Formula; Space group; Method; Result
EuAu2Si2; No. 139; DFT-r2SCAN; "states at the Fermi level per eV per atom of its element (Eu 5d) 0.38; states at the Fermi level per eV per atom of its element (Eu 4f) 0.98; states at the Fermi level per eV per atom of its element (Au 5d) 0.095; states at the Fermi level per eV per atom of its element (Si 3p) 0.27"
La2Cu3Ga5; No. 115; DFT-r2SCAN; "states at the Fermi level per eV per atom of its element (La 5d) 0.67; states at the Fermi level per eV per atom of its element (La 4f) 0.097; states at the Fermi level per eV per atom of its element (Cu 3d) 0.10; states at the Fermi level per eV per atom of its element (Ga 4s) 0.057; states at the Fermi level per eV per atom of its element (Ga 4p) 0.26"
Zr4ZnGaN2; No. 187; DFT-r2SCAN; "states at the Fermi level per eV per atom of its element (Zr 4d) 0.57; states at the Fermi level per eV per atom of its element (Zn 3d) 0.017; states at the Fermi level per eV per atom of its element (Ga 4s) 0.017; states at the Fermi level per eV per atom of its element (Ga 4p) 0.11; states at the Fermi level per eV per atom of its element (N 2p) 0.038"
AlV2Te4; No. 227; r2SCAN+rVV10; "states at the Fermi level per eV per atom of its element (Al 3p) 0.019; states at the Fermi level per eV per atom of its element (V 3d) 0.82; states at the Fermi level per eV per atom of its element (Te 5s) 0.004; states at the Fermi level per eV per atom of its element (Te 5p) 0.071"
RuRhP; F-43m; DFT-r2SCAN; "states at the Fermi level per eV per atom of its element (Ru 4d) 1.58; states at the Fermi level per eV per atom of its element (Rh 4d) 0.76; states at the Fermi level per eV per atom of its element (P 3p) 0.16"
LaAuAl6; No. 123; DFT-r2SCAN; "states at the Fermi level per eV per atom of its element (La 5d) 0.34; states at the Fermi level per eV per atom of its element (La 4f) 0.14; states at the Fermi level per eV per atom of its element (Au 5d) 0.045; states at the Fermi level per eV per atom of its element (Al 3p) 0.15"
Ca2NiRh3Sn4; No. 115; DFT-r2SCAN; "states at the Fermi level per eV per atom of its element (Ca 3d) 0.42; states at the Fermi level per eV per atom of its element (Ni 3d) 0.94; states at the Fermi level per eV per atom of its element (Rh 4d) 0.75; states at the Fermi level per eV per atom of its element (Sn 5s) 0.061; states at the Fermi level per eV per atom of its element (Sn 5p) 0.52"
MoRuB; No. 62; DFT-r2SCAN; "states at the Fermi level per eV per atom of its element (Mo 4d) 0.67; states at the Fermi level per eV per atom of its element (Ru 4d) 0.44; states at the Fermi level per eV per atom of its element (B 2p) 0.077"
GdNiBC; No. 129; DFT-r2SCAN; "states at the Fermi level per eV per atom of its element (Gd 5d) 0.21; states at the Fermi level per eV per atom of its element (Gd 4f) 0.012; states at the Fermi level per eV per atom of its element (Ni 3d) 0.27; states at the Fermi level per eV per atom of its element (B 2p) 0.11; states at the Fermi level per eV per atom of its element (C 2p) 0.085"
URh2Ge2; No. 139; DFT-r2SCAN; "states at the Fermi level per eV per atom of its element (U 6d) 0.59; states at the Fermi level per eV per atom of its element (U 5f) 0.90; states at the Fermi level per eV per atom of its element (Rh 4d) 0.72; states at the Fermi level per eV per atom of its element (Ge 4s) 0.016; states at the Fermi level per eV per atom of its element (Ge 4p) 0.25"
La6Sb5S; No. 12; r2SCAN+rVV10; "states at the Fermi level per eV per atom of its element (La 5d) 0.34; states at the Fermi level per eV per atom of its element (La 4f) 0.044; states at the Fermi level per eV per atom of its element (Sb 5s) 0.001; states at the Fermi level per eV per atom of its element (Sb 5p) 0.064; states at the Fermi level per eV per atom of its element (S 3p) 0.028"
Ba7Al4Si9; No. 42; DFT-r2SCAN; "states at the Fermi level per eV per atom of its element (Ba 5d) 0.48; states at the Fermi level per eV per atom of its element (Al 3p) 0.18; states at the Fermi level per eV per atom of its element (Si 3p) 0.17"
Sr3InAlSi2; No. 44; DFT-r2SCAN; "states at the Fermi level per eV per atom of its element (Sr 4d) 0.33; states at the Fermi level per eV per atom of its element (In 5s) 0.034; states at the Fermi level per eV per atom of its element (In 5p) 0.21; states at the Fermi level per eV per atom of its element (Al 3p) 0.21; states at the Fermi level per eV per atom of its element (Si 3p) 0.15"
SrCa2YPd; No. 123; DFT-r2SCAN; "states at the Fermi level per eV per atom of its element (Sr 4d) 0.81; states at the Fermi level per eV per atom of its element (Ca 3d) 0.33; states at the Fermi level per eV per atom of its element (Y 4d) 0.92; states at the Fermi level per eV per atom of its element (Pd 4d) 0.060"
Ti3Pt4Cu; No. 51; DFT-r2SCAN; "states at the Fermi level per eV per atom of its element (Ti 3d) 0.71; states at the Fermi level per eV per atom of its element (Pt 5d) 0.15; states at the Fermi level per eV per atom of its element (Cu 3d) 0.090"
Cu3Ag; No. 123; DFT-r2SCAN; "states at the Fermi level per eV per atom of its element (Cu 3d) 0.093; states at the Fermi level per eV per atom of its element (Ag 4d) 0.050"